{"compound": "BeCdSn2As4", "space_group": "I-42m", "system": "(110) surface, ending in half a plane of As over BeCdAs2", "method": "r2SCAN+rVV10", "work function [eV]": 4.87}
{"compound": "hexagonal BaAgAs", "space_group": "P6₃/mmc, hexagonal", "system": "small hole polaron", "method": "r2SCAN+rVV10", "remark": "no self-trapped carrier was found", "trapping energy [eV]": 0.00}